DFT results

## amorphous InGaZnO4 (cooled at 3 K/ps), O atom (of a hydroxyl; neighbours Ga at 1.95 Å (which has 5 O), In at 2.14 Å (6 O); H at 0.982 Å; 0.98 Å from the defect) at interstitial H (charge +1; as a hydroxyl; nearest metals Ga at 2.3 Å, Ga at 2.7 Å, In at 2.8 Å, Zn at 2.9 Å and In at 3.0 Å)
r2SCAN meta-GGA results
remark: such values missed their lab check; a learned potential made the glass; includes a lasting rearrangement of the glass; the sign means little, as η is near 1
C_Q (e²qQ/h) of ¹⁷O: 5.63 MHz
EFG asymmetry parameter η: 0.98